First-principles data

Calculations on ZnBeSe2 in P-4m2 (temperature: 300, grain: 20) with Boltzmann equation in PET-MAD, on a structure that the potential relaxed and DFT didn't yield a mean lattice thermal conductivity at 300 K by the Boltzmann equation in a learned potential of 25.02 W/(m K), a lattice thermal conductivity in its best direction at 300 K by the Boltzmann equation in a learned potential of 27.67 W/(m K), a lattice thermal conductivity in its worst direction at 300 K by the Boltzmann equation in a learned potential of 19.72 W/(m K), a ratio of the best direction's lattice thermal conductivity to the worst's at 300 K by the Boltzmann equation in a learned potential of 1.40, a mean lattice thermal conductivity with one isotope of each element at 300 K by the Boltzmann equation in a learned potential of 27.81 W/(m K) and a mean width of the phonons, as a share of their frequency, at 300 K by the Boltzmann equation in a learned potential of 0.50 %.
With HSE, we obtain for Na12Li4Al4GeTe12 in I23 a calculated band gap of 2.45 eV.
Calculations on Hf3Ge in P4_2/n with G0W0 from r2SCAN yield a lifetime of electrons at 2 eV by G0W0 of 4.7 fs, an inelastic mean free path of electrons at 2 eV by G0W0 of 0.8 nm, an inelastic mean free path of electrons at 5 eV by G0W0 of 0.2 nm, a lifetime of holes at 2 eV by G0W0 of 2.8 fs and an inelastic mean free path of holes at 2 eV by G0W0 of 0.4 nm.
With r2SCAN+U, we obtain for Be11CrO12 in P4_2/mmc a bulk modulus of 218 GPa.